GdH3 (P63/mmc)
functional: PBEsol
density of states within about 0.4 eV of the Fermi energy: 0.044 states/eV per atom
near-E$_F$ spin polarization: 18.25 %
maximum site-projected spin moment: 6.799 μ_B

C4Cu2KRb (P4/mmm), 1 + 1 superlattice
functional: HSE06
hole effective mass m$_h$* harmonically averaged over directions: 1.040 m_0